At the PBEsol on HSE06 geometries level, a pair made of a substitutional P impurity at the Si site and a substitutional As impurity at the Si site (P_Si–As_Si) in α-quartz silicon(IV) oxide (charge -1, spin 1/2, about C1 symmetry, nucleus: P with 4 O at 1.45 to 1.57 Å, part of the defect, 3.87 Å from the atom with the most spin) (remark: this charge is never the stable one) shows a net spin on the atom (in its Voronoi cell) of 0.006 electrons.